DFT results

molybdenite (molybdenum(IV) sulfide) (P6₃/mmc), S monovacancy complexed with Nb on the Mo site, 2H polytype, at the measured lattice, charge -1, atom: S with 2 Mo at 2.37 Å and 1 Nb at 2.41 Å, 2.4 Å from the defect by HSE06 ΔSCF on r²SCAN geometries (remark: such values missed their lab check, which had only other elements) => change in sulfur 2p binding energy from its perfect-crystal value -0.73 eV
monoclinic gallia, S on the O site complexed with Li on the Ga site, charge -2, on the O site with 3 Ga at 1.84 to 1.94 Å and the Ga site with 4 O at 1.84 to 1.87 Å, atom: S with 2 Ga at 2.24 Å, 1 Li at 2.27 Å and 2 O at 2.86 to 2.87 Å, part of the defect by r²SCAN ΔSCF (remark: such values missed their lab check, which had only other elements) => S 2p XPS chemical shift vs. S on the O site (q = 0) -1.60 eV, initial-state contribution to the S 2p core-level shift relative to substitutional S on the O site in charge state 0 -1.56 eV, S 2p XPS shift due to final-state effects (referenced to sulfur substituting for oxygen in the 0 charge state) -0.04 eV
cubic indium(III) phosphide (F4̄3m), S on the P site complexed with Be on the In site, charge 0, atom: S with 1 Be at 2.36 Å and 3 In at 2.64 Å, part of the defect by r²SCAN ΔSCF (remark: such values missed their lab check, which had only other elements; one k-point can split like atoms by about 0.3 eV) => S 2p XPS chemical shift vs. S on the P site (q = +1) -0.30 eV, initial-state contribution to the S 2p core-level shift relative to substitutional S on the P site in charge state +1 -0.32 eV, S 2p XPS shift due to final-state effects (referenced to sulfur substituting for phosphorus in the +1 charge state) 0.02 eV
amorphous HfO₂ film on a monolayer of WS₂, S atom (bonded to 3 W at 2.37 to 2.38 Å; 3.2 Å from the defect's centre; 1.4 Å into the monolayer WS2 from the other interface) at an S vacancy (charge -1; spin moment 1 μB; 1.5 Å into the monolayer WS2 from the interface) in a stack by r²SCAN ΔSCF on HSE06+D3(BJ) geometries (remark: atoms' shifts narrowly missed their lab check; one small model of the interface; the mean of any spin-split line) => S 2p BE shift with respect to the mean line of pristine 1L WS₂ -0.57 eV